[r2SCAN meta-GGA] rutile SnO2 (P42/mnm), Ni on Sn's site, neutral: displacement of Ni from the lattice site = 0.00 Å